{"compound": "pristine MgO(100)", "system": "surface Mg atom (bonded to 5 O, and to Cl of the adsorbate; 0.1 Å above the adsorbate-free surface's top heavy atom; one of 3 alike) beside intact adsorbed SiHCl3, coverage 0.71 per nm²", "method": "r2SCAN+rVV10", "remark": "a bond of the surface opens", "shortest bond length Mg-O [Å]": 2.01, "longest bond length Mg-O [Å]": 2.30, "bond length Mg-Cl (to the adsorbate) [Å]": 2.49}